Calculated properties

SnSi4 (space group I-4m2)
functional: HSE06
remark: without LO-TO splitting
highest optical phonon frequency at Γ: 487 cm-1